IKO6Sb4 [#191] by r²SCAN+rVV10 -> net moment 0.00 μB per atom
Sr2CeO4 [Pbam] by r²SCAN+U -> net moment 0.00 μB per atom